compound  symmetry  case  theory  remark  result
Zr2TiSn2Se10  P3m1  -0.8% uniaxial strain along [1-100]  r2SCAN+D3(BJ)  -  E_strain 0.597 meV/atom; uniaxial stress (tension positive) -0.887 GPa
L12 Au3Cu  -  -1% (110) biaxial strain  EAM (force field)  -  E_strain 1.828 meV/atom; mean in-plane normal stress in the tension-positive convention -1.867 GPa
Ru2Ir9Co  P4/mmm  +2.4% (001) biaxial strain, out-of-plane dimension fixed  PET-OMat-S (machine-learned potential)  -  E_strain 33.25 meV/atom; mean in-plane normal stress in the tension-positive convention 15.03 GPa
Bi2GeO5  Cmc21  -3% (001) biaxial strain  r²SCAN  -  E_strain 17.61 meV/atom; mean in-plane normal stress in the tension-positive convention -6.322 GPa
K3AlF6  Fm-3m  +1% biaxial strain in the (001) plane  r²SCAN  -  E_strain 0.684 meV/atom; mean in-plane normal stress in the tension-positive convention 1.132 GPa
Zr2SnS6  P-3m1  -3.6% biaxial strain in the (0001) plane, other dimensions held  PET-MAD-S 1.6+D3(BJ) (machine-learned potential)  -  E_strain 32.34 meV/atom; mean in-plane normal stress in the tension-positive convention -6.720 GPa
Co7Sn  Fm-3m  +0.8% uniaxial strain along [110]  LAK  doubtful  E_strain 0.126 meV/atom; uniaxial stress (tension positive) 0.703 GPa
CaCu3O4  Cmmm  ε = -1.5% along [010], all other strain components zero  GGA-PBEsol  doubtful  E_strain 3.007 meV/atom; uniaxial stress (tension positive) -5.428 GPa
InSnO3  P-31m  -1.6% (0001) biaxial strain  PBEsol+D3  -  E_strain 4.383 meV/atom; mean in-plane normal stress in the tension-positive convention -2.539 GPa
hexagonal delafossite ScCuO2  -  [11-20]–[1-100] shear strain: +3%  MACE-MPA-0 (machine-learned potential)  -  E_strain 2.536 meV/atom; shear stress component 2.066 GPa
GeSb2Te4  R3m  ε = +2.4% along [11-20], all other strain components zero  rev-vdW-DF2  -  E_strain 3.493 meV/atom; uniaxial stress (tension positive) 1.461 GPa
delafossite AgInO2  R-3m  [11-20]–[0001] shear strain: +1.2%  r²SCAN  -  E_strain 0.097 meV/atom; shear stress component 0.115 GPa
TiFe4In  F-43m  +0.8% (111) biaxial strain  DFT-LDA  doubtful  E_strain 1.724 meV/atom; mean in-plane normal stress in the tension-positive convention 2.871 GPa
IrN2  P21/c  -1.5% (100) biaxial strain  GGA-PBEsol  doubtful: two programs disagree under PBEsol  E_strain 13.03 meV/atom
YP5  P21/m  +1% uniaxial strain along [100]  MACE-MPA-0+D3(BJ) (machine-learned potential)  -  E_strain 0.245 meV/atom; uniaxial stress (tension positive) 0.415 GPa
Ga4TaNb3O16  C2  uniaxial strain ∥ [001]: -1.2%  GGA-PBEsol  -  E_strain 1.348 meV/atom; uniaxial stress (tension positive) -3.096 GPa
C16H24Cl2N2O4  P-1  -2% biaxial strain in the (001) plane  PET-OMAD-S+D3(BJ) (machine-learned potential)  -  E_strain 0.365 meV/atom; mean in-plane normal stress in the tension-positive convention -0.376 GPa
CuHg2InS4  Cm  -1.2% biaxial strain in the (100) plane  vdW-DF-C09  -  E_strain 1.892 meV/atom; mean in-plane normal stress in the tension-positive convention -1.151 GPa
Pu4As3P  Pm-3m  +1.5% biaxial strain in the (001) plane, other dimensions held  CHGNet 0.3.0 (machine-learned potential)  -  E_strain 4.254 meV/atom; mean in-plane normal stress in the tension-positive convention 1.754 GPa
monoclinic Cu2SiS3  -  +1.5% (001) biaxial strain  PET-OMat-S+D3(BJ) (machine-learned potential)  -  E_strain 3.866 meV/atom; mean in-plane normal stress in the tension-positive convention 2.442 GPa
hexagonal SrNiO3  -  +2.4% (11-20) biaxial strain, out-of-plane dimension fixed  PET-MAD-S 1.6 (machine-learned potential)  -  E_strain 11.42 meV/atom; mean in-plane normal stress in the tension-positive convention 6.037 GPa
SrCaMg2Cu4  P4/mmm  +2% uniaxial strain along [100], other dimensions held  PET-OMAD-S (machine-learned potential)  -  E_strain 1.461 meV/atom; uniaxial stress (tension positive) 1.204 GPa
Mo2Cr3C2  C2/m  uniaxial strain ∥ [100]: +1.2%  HSE  -  E_strain 1.360 meV/atom; uniaxial stress (tension positive) 4.092 GPa
InAl3As2P2  P3m1  uniaxial strain ∥ [11-20]: -1.5%  GFN1-xTB (tight binding)  -  E_strain 1.193 meV/atom; uniaxial stress (tension positive) -1.155 GPa